crystal & symmetry & case & functional & remark & overall reaction energy per removed atom [eV] \\
\hline
fluorinated m-ZrO2(-111) with 18.0 F/nm² & - & reaction Zr* + 4 F* + Si(CH3)3(OCH3)(g) → Zr vacancy + ZrF3(OCH3)(g) + SiF(CH3)3(g) at a top Zr atom (originally bonded to 6 F; already out on the surface, 6.4 Å from its lattice site), surface: rebuilt, cell area: 1.33 nm² & ωB97M-V//r2SCAN+rVV10 & r2SCAN+rVV10 missed its lab check on which materials etch; the surface has many rebuilt forms, and lower ones may exist; the surface is metastable, as it has a lower form & 2.37 \\
(100) HfF4 surface & - & reaction Hf* + 4 F* + 3 NH3(g) → Hf vacancy + HfF(NH2)3(g) + 3 HF(g) at a top Hf atom (originally bonded to 6 F), simulation cell with a 1.52 nm² cross-section parallel to the surface & HSE06-D3(BJ)//r2SCAN+rVV10 & r2SCAN+rVV10 missed its lab check on which materials etch & 6.67 \\
β-ZrF4(100) decorated with a single ZrF4 unit & - & reaction Zr* + 4 F* + 2 CH3CN(g) → ZrF4(CH3CN)2(g) at the added Zr atom (originally bonded to 6 F), simulation cell with a 1.54 nm² cross-section parallel to the surface & r2SCAN+rVV10 & not checked against measurements & 0.73 \\
bulk SrF2 & Fm-3m & etch reaction SrF2(s) + HNMe2(g) → SrF(NMe2)(g) + HF(g) & r2SCAN+rVV10 & - & 6.32 \\